First-principles data

Within MS2, monoclinic GeSi2N4 in Pm ((001) in-plane biaxial strain of +2%) is found to have a directionally averaged hole effective mass (harmonic mean) of 1.157 mₑ. monoclinic In3Ga2AlSb6 in Cm was studied in r²SCAN+D3(BJ), where its directionally averaged hole effective mass (harmonic mean) equals 0.082 mₑ.